When Li7Ag2As3 (space group I-4m2) is calculated with DD-r2SCANH with spin-orbit coupling, the calculated energy band gap is 1.19 eV.
We ran r²SCAN on Ba7B16O31 (space group #5) (remark: without LO-TO splitting) and found that its highest-frequency Γ mode without LO–TO splitting is 1564 cm^-1.
When KScI3 (space group #194) is calculated with r2SCAN+rVV10, the maximum plasma frequency is 2.90 eV and the plasma frequency anisotropy ω_p,max/ω_p,mid is 3.6.
We ran anisotropic Eliashberg theory in PBEsol on PtCuBe2 (space group #225) and found that its T_c (aniso. Eliashberg) is 1.1 K.
When Bi2HgO4 (space group #12) is calculated with r2SCAN+rVV10, the frequency of the highest optical mode at q = 0 neglecting LO–TO splitting is 635 cm^-1, the Raman shift of the strongest line from 120 to 400 cm⁻¹ is 149 cm^-1, the Raman scattering efficiency of the strongest peak in the 120–400 cm⁻¹ range is 1096.0 10⁻⁹ per cm and steradian, the Raman efficiency summed over all non-longitudinal modes between 120 and 400 cm⁻¹ is 2602.7 10⁻⁹ per cm and steradian and the area of the most intense Raman band in the 120–400 cm⁻¹ range as a percentage of the full-spectrum area is 28 %.
When TiGeO4 (space group #119) is calculated with r²SCAN, the optical dielectric constant is 4.87, the lowest optical phonon frequency at Γ is 194 cm^-1 and the wavenumber of the highest vibrational mode at the Brillouin zone center with TO–LO splitting is 838 cm^-1.
We ran time-dependent LDA on RuRhSi2 (space group #4) and found that its main EELS peak energy (TDDFT) is 23.8 eV.
We ran HSE06 on AgLuTe2 (space group #118) and found that its calculated energy band gap is 0.94 eV.
When Hf2Ta3Se2 (space group #139) is calculated with vdW-DF3-opt2, the ρ is 12.91 g cm⁻³, the energy above the convex hull of competing phases is 60 meV atom⁻¹ and the D(E_F) is 0.66 per eV per atom.
When Ti2Si2SbTe (space group #99) is calculated with PBEsol, the room-temperature resistivity is 23.4 μΩ cm.
When KGa2 (space group Imma) is calculated with r²SCAN, the ρ is 4.06 g cm⁻³, the cohesive energy E_c is 2.31 eV/atom and the D(E_F) is 0.56 per eV per atom.
When germanium(IV) selenide (space group #33) is calculated with r2SCAN+D4, the calculated Kane parameter E_p for the transition across the lowest direct bandgap is 0.06 eV and the calculated optical absorption edge minus bandgap is 0.33 eV.
We ran r²SCAN on Pb2HoBiO6 (space group #146) and found that its ρ is 9.54 g cm⁻³ and its energy above the convex hull of competing phases is 53 meV atom⁻¹.
When YZnSnH (space group #156) is calculated with r²SCAN, the electron effective mass in the lightest direction is 0.12 m_e, the effective electron mass m_n* in the direction of largest mass is 0.59 m_e, the conduction-band density of states effective mass is 0.55 m_e, the CB to CB+1 separation ΔE at the CBM k-point is 1.51 eV, the closest approach in energy of the next band to the lowest conduction band in the vicinity of the CBM is 1.12 eV and the effective hole mass m_h* along the direction of smallest mass is 0.11 m_e.
We ran r²SCAN on Pt2MnAl (space group #225) and found that its ρ is 13.37 g cm⁻³, its energy above the convex hull of competing phases is 75 meV atom⁻¹, its cohesive energy E_c is 5.41 eV/atom and its D(E_F) is 0.33 per eV per atom.
We ran optB86b-vdW on Li2IrF (space group P63/mmc) and found that its formation enthalpy is -1.59 eV/atom.
We ran PBEsol on LiBaAuBiP (space group #129) and found that its lowest principal resistivity ρ_min at 300 K (phonon scattering only) is 20.19 μΩ cm, its ρ_max/ρ_min over crystal directions is 21.52, its resistivity due to phonon scattering at 77 K, calculated with Ziman's formula is 6.66 μΩ cm, its relative temperature coefficient of the electron-phonon resistivity, d(ln ρ)/dT, at 300 K is 0.34 % per K, its electron mean free time in the Drude model at 300 K is 11.0 fs and its PBEsol plasma energy is 3.88 eV.
When barium hydride nitride (space group #166) is calculated with r2SCANh, the calculated E_g (direct) is 2.21 eV and the ρ is 5.01 g cm⁻³.
We ran PBEsol on La3GaN (space group #167) and found that its lowest principal resistivity ρ_min at 300 K (phonon scattering only) is 54.91 μΩ cm, its ρ_max/ρ_min over crystal directions is 1.12, its resistivity due to phonon scattering at 77 K, calculated with Ziman's formula is 11.67 μΩ cm, its relative temperature coefficient of the electron-phonon resistivity, d(ln ρ)/dT, at 300 K is 0.352 % per K, its electron mean free time in the Drude model at 300 K is 6.7 fs and its PBEsol plasma energy is 3.59 eV.
We ran PBE on CaRhBeSi2 (space group P4/nmm) and found that its ρ is 4.30 g cm⁻³, its energy above the convex hull of competing phases is 24 meV atom⁻¹, its cohesive energy E_c is 4.69 eV/atom and its D(E_F) is 0.29 per eV per atom.
When LiSr2CuN2 (space group #12) (temperature: 300, bands: hse06, carriers: holes, doping: 19) is calculated with strained cells' levels (r2SCAN, without spin-orbit coupling), the hole deformation potential Ξ_h is 1.0 eV.
When BeB2S4 (space group P42/m) is calculated with r²SCAN, the optical dielectric constant is 3.27, the lowest optical phonon frequency at Γ is 33 cm^-1, the wavenumber of the highest vibrational mode at the Brillouin zone center with TO–LO splitting is 970 cm^-1 and the mean wavenumber of the polar vibrational modes is 556 cm^-1.
When MgTe3 (space group #229) is calculated with r2SCAN+rVV10, the ρ is 5.75 g cm⁻³, the energy above the convex hull of competing phases is 128 meV atom⁻¹, the cohesive energy E_c is 2.74 eV/atom and the D(E_F) is 0.29 per eV per atom.
We ran r2SCAN, of the electrons alone on YZnAsO (space group #129) and found that its n_max − n_min is 0.430 and its refractive index n is 2.972.